First-principles data

Formula  Space group  Theory  Remark  Result
ordered In0.75Al0.25As0.5Sb0.5  Fmm2  PET-OMAD-S (machine-learned potential)  -  Voigt–Reuss–Hill shear modulus 22.70 GPa; aggregate Young's modulus Y (VRH) 59.07 GPa; ν (Hill average) 0.301; H_V (empirical estimate) 3.428 GPa; polycrystalline longitudinal sound velocity 3.871 km/s; transverse sound velocity v_t of the polycrystalline aggregate 2.066 km/s
Ca3PbS4  P4/mmm  PET-OMat-S (machine-learned potential)  -  Voigt–Reuss–Hill shear modulus 35.23 GPa; aggregate Young's modulus Y (VRH) 86.96 GPa; ν (Hill average) 0.234; polycrystalline longitudinal sound velocity 5.120 km/s; transverse sound velocity v_t of the polycrystalline aggregate 3.016 km/s; θ_D from elastic constants 343.0 K
TiTaAl4  Amm2  SevenNet-l3i5 (machine-learned potential)  -  Voigt–Reuss–Hill shear modulus 40.23 GPa; aggregate Young's modulus Y (VRH) 109.1 GPa; ν (Hill average) 0.356; polycrystalline longitudinal sound velocity 5.562 km/s; transverse sound velocity v_t of the polycrystalline aggregate 2.632 km/s; θ_D from elastic constants 349.6 K
Nb4B2SnAs  P-6m2  SevenNet-l3i5 (machine-learned potential)  -  Voigt–Reuss–Hill shear modulus 55.30 GPa; aggregate Young's modulus Y (VRH) 146.7 GPa; stiffness matrix element C11 190.1 GPa; stiffness matrix element C12 92.70 GPa; stiffness matrix element C13 121.8 GPa; stiffness matrix element C33 232.8 GPa
InVO4  Cmcm  r2SCAN  -  Voigt–Reuss–Hill shear modulus 45.73 GPa; aggregate Young's modulus Y (VRH) 116.9 GPa; ν (Hill average) 0.278; polycrystalline longitudinal sound velocity 5.643 km/s; transverse sound velocity v_t of the polycrystalline aggregate 3.128 km/s; θ_D from elastic constants 434.6 K
Hf2CoPtGe2  P3m1  MACE-MPA-0 (machine-learned potential)  -  Voigt–Reuss–Hill shear modulus 65.49 GPa; aggregate Young's modulus Y (VRH) 171.1 GPa; stiffness matrix element C11 256.8 GPa; stiffness matrix element C12 143.6 GPa; stiffness matrix element C13 94.71 GPa; stiffness matrix element C33 184.6 GPa
In6P2AsSb3  P3m1  PBEsol  -  Voigt–Reuss–Hill shear modulus 24.06 GPa; aggregate Young's modulus Y (VRH) 62.25 GPa; stiffness matrix element C11 86.88 GPa; stiffness matrix element C12 33.47 GPa; stiffness matrix element C13 29.14 GPa; stiffness matrix element C33 95.83 GPa
RaSnO3  Pm-3m  LDA  -  Voigt–Reuss–Hill shear modulus 101.6 GPa; aggregate Young's modulus Y (VRH) 252.2 GPa; stiffness matrix element C11 295.2 GPa; stiffness matrix element C12 95.92 GPa; stiffness matrix element C44 102.9 GPa
ordered AlAs0.25Sb0.75  Amm2  PET-OMat-S (machine-learned potential)  -  Voigt–Reuss–Hill shear modulus 29.41 GPa; aggregate Young's modulus Y (VRH) 74.29 GPa; ν (Hill average) 0.263; H_V (empirical estimate) 4.441 GPa; polycrystalline longitudinal sound velocity 4.786 km/s; transverse sound velocity v_t of the polycrystalline aggregate 2.713 km/s
Ga6P3As2Sb  P3m1  PBEsol  -  Voigt–Reuss–Hill shear modulus 43.10 GPa; aggregate Young's modulus Y (VRH) 107.5 GPa; stiffness matrix element C11 134.4 GPa; stiffness matrix element C12 45.39 GPa; stiffness matrix element C13 30.63 GPa; stiffness matrix element C33 155.2 GPa
La2NbVO8  I-4m2  PET-OMat-S (machine-learned potential)  -  Voigt–Reuss–Hill shear modulus 34.35 GPa; aggregate Young's modulus Y (VRH) 92.93 GPa; maximum phonon frequency at Γ (simulation cell) 851.6 cm^-1; E_mix (ref. LaVO4 and LaNbO4, both I41/amd) 1.894 meV per atom; ν (Hill average) 0.353; polycrystalline longitudinal sound velocity 5.680 km/s
K2CuIrH6  P-3m1  PBEsol  -  Voigt–Reuss–Hill shear modulus 12.88 GPa; aggregate Young's modulus Y (VRH) 33.39 GPa; stiffness matrix element C11 41.86 GPa; stiffness matrix element C12 13.16 GPa; stiffness matrix element C13 0.31 GPa
Mg3Te2Se  Immm  SevenNet-0 (machine-learned potential)  -  Voigt–Reuss–Hill shear modulus 26.88 GPa; aggregate Young's modulus Y (VRH) 69.20 GPa; ν (Hill average) 0.287; polycrystalline longitudinal sound velocity 4.446 km/s; transverse sound velocity v_t of the polycrystalline aggregate 2.429 km/s; θ_D from elastic constants 276.8 K
La2YMoO6  P1  CHGNet 0.3.0 (machine-learned potential)  not the ground state  Voigt–Reuss–Hill shear modulus 24.16 GPa; aggregate Young's modulus Y (VRH) 66.95 GPa; maximum phonon frequency at Γ (simulation cell) 466.3 cm^-1; E_mix (ref. Y3MoO6 and La3MoO6, both R-3) 4.289 meV per atom; ν (Hill average) 0.386; polycrystalline longitudinal sound velocity 4.734 km/s
KRhS2  P-3m1  PET-OMAD-S (machine-learned potential)  -  Voigt–Reuss–Hill shear modulus 35.77 GPa; aggregate Young's modulus Y (VRH) 91.70 GPa; stiffness matrix element C11 134.1 GPa; stiffness matrix element C12 51.94 GPa; stiffness matrix element C13 38.67 GPa; stiffness matrix element C33 109.7 GPa
SnSi6C7  R3m  PET-OMAD-S (machine-learned potential)  -  Voigt–Reuss–Hill shear modulus 149.0 GPa; aggregate Young's modulus Y (VRH) 357.1 GPa; stiffness matrix element C11 418.3 GPa; stiffness matrix element C12 109.1 GPa; stiffness matrix element C13 58.69 GPa; stiffness matrix element C33 487.7 GPa
IrRhIn2  Fm-3m  PET-MAD-S 1.6 (machine-learned potential)  -  Voigt–Reuss–Hill shear modulus 44.39 GPa; aggregate Young's modulus Y (VRH) 121.6 GPa; stiffness matrix element C11 179.4 GPa; stiffness matrix element C12 144.4 GPa; stiffness matrix element C44 81.26 GPa; ν (Hill average) 0.370
Zr2CrN  P-3m1  PET-OMat-S (machine-learned potential)  -  Voigt–Reuss–Hill shear modulus 60.87 GPa; aggregate Young's modulus Y (VRH) 153.5 GPa; maximum phonon frequency at Γ (simulation cell) 474.7 cm^-1; ν (Hill average) 0.261; polycrystalline longitudinal sound velocity 5.431 km/s; transverse sound velocity v_t of the polycrystalline aggregate 3.089 km/s
K2CuCl  Cmcm  PET-MAD-S 1.6 (machine-learned potential)  -  Voigt–Reuss–Hill shear modulus 11.17 GPa; aggregate Young's modulus Y (VRH) 27.01 GPa; ν (Hill average) 0.209; polycrystalline longitudinal sound velocity 3.624 km/s; transverse sound velocity v_t of the polycrystalline aggregate 2.198 km/s; θ_D from elastic constants 228.2 K
Mg2LaBiO6  R-3  SevenNet-l3i5 (machine-learned potential)  -  Voigt–Reuss–Hill shear modulus 59.48 GPa; aggregate Young's modulus Y (VRH) 152.4 GPa; stiffness matrix element C11 202.4 GPa; stiffness matrix element C12 84.10 GPa; stiffness matrix element C13 68.69 GPa; stiffness matrix element C33 198.4 GPa
ordered Ga2.5Al0.5P2Bi  Pmm2  PET-OMat-S (machine-learned potential)  -  Voigt–Reuss–Hill shear modulus 32.31 GPa; aggregate Young's modulus Y (VRH) 81.51 GPa; ν (Hill average) 0.261; polycrystalline longitudinal sound velocity 4.394 km/s; transverse sound velocity v_t of the polycrystalline aggregate 2.498 km/s; θ_D from elastic constants 284.6 K
NbPt2Ni  I-4m2  PET-OMat-S (machine-learned potential)  -  Voigt–Reuss–Hill shear modulus 87.97 GPa; aggregate Young's modulus Y (VRH) 234.2 GPa; stiffness matrix element C11 306.7 GPa; stiffness matrix element C12 204.7 GPa; stiffness matrix element C13 184.9 GPa; stiffness matrix element C33 319.7 GPa
Li2CaTiO4  I-42m  BEEF-vdW  -  Voigt–Reuss–Hill shear modulus 35.25 GPa; aggregate Young's modulus Y (VRH) 90.93 GPa; stiffness matrix element C11 194.8 GPa; stiffness matrix element C12 51.51 GPa; stiffness matrix element C13 54.55 GPa
CuZn2AlS4  I-42m  PET-MAD-S 1.6 (machine-learned potential)  -  Voigt–Reuss–Hill shear modulus 32.75 GPa; aggregate Young's modulus Y (VRH) 85.99 GPa; stiffness matrix element C11 102.2 GPa; stiffness matrix element C12 62.59 GPa; stiffness matrix element C13 64.05 GPa; stiffness matrix element C33 103.2 GPa